Calculated properties

* AsGaInP (space group P3m1, no. 156), under biaxial strain of +1.6% in the (10-10) plane, other dimensions fixed: HSE06 calculated band gap 0.58 eV
* Cu₄Li₃NaS₄ (space group C2/m, no. 12): HSE06 calculated band gap 1.75 eV
* Al₂GaInP₄ (space group I-4, no. 82): r2SCAN+D4 calculated band gap 1.98 eV
* GaHfIn₂ (space group I-4m2, no. 119), keeping the HfIn₂Al lattice: HSE06 calculated band gap 0.00 eV
* GeNiPd (space group P4/nmm, no. 129), (110)-plane biaxial strain: +0.75%: MGGAC calculated band gap 0.00 eV
* Nb₃O₁₀V (space group Pm, no. 6): SCAN+rVV10 calculated band gap 2.24 eV
* CaCu₂Ti (space group P4/mmm, no. 123): LDA calculated band gap 0.00 eV
* HgMg3S2Te2 (space group P3m1): r²SCAN calculated band gap 0.99 eV
* NiW3B4 (space group Cm), +5.4% shear strain between [100] and [010]: HSE06 calculated band gap 0.00 eV
* GaHPRb (space group P3m1, no. 156): PBEsol calculated band gap 1.60 eV
* BeCd₄S₅ (space group I-4m2, no. 119): HSE06 calculated band gap 2.38 eV
* S₃TeZn₄ (space group P6₃mc, no. 186): r2SCANh calculated band gap 2.74 eV
* CaF₆Mn (space group R-3m, no. 166), keeping the SrMnF₆ lattice: PBEsol calculated band gap 2.25 eV
* rhombohedral Ba₂BiO₆Sb: SCAN+rVV10 calculated band gap 2.22 eV
* Ti2FeIr2NiAl2 (space group P-4m2): HSE06 calculated band gap 0.00 eV
* Ni2SnSb (space group P-6m2): AM05 calculated band gap 0.00 eV